Simulation summary

Within PET-OMat-S (machine-learned potential), Ag$_{2}$CaSe$_{2}$ (I4/mmm) is found to have an E$_{f}$ of -0.72 eV atom⁻¹.
MgCa$_{4}$Te$_{3}$S$_{2}$ (Imm2) was studied in revTPSS (remark: doubtful: it includes the strain energy of another functional's geometry), where its E$_{f}$ equals -1.73 eV atom⁻¹.
Zn$_{7}$Se$_{3}$Te$_{4}$ (R3m) was studied in r²SCAN, where its E$_{f}$ equals -0.66 eV atom⁻¹.
Within HSE, PdO$_{2}$F (C222$_{1}$) is found to have an E$_{f}$ of -0.35 eV atom⁻¹.
LaAlSeS (Pm) was studied in DFT-LDA, where its E$_{f}$ equals -1.51 eV atom⁻¹.
ZnCu$_{2}$Br$_{4}$ (P-42m) was studied in AM05, where its E$_{f}$ equals -0.48 eV atom⁻¹.
Within rVV10, Sc$_{3}$InSeTe$_{5}$ (R3m) is found to have an E$_{f}$ of -0.96 eV atom⁻¹.
SnMgO$_{3}$ (R-3c) was studied in GGA-PBEsol, where its E$_{f}$ equals -2.06 eV atom⁻¹.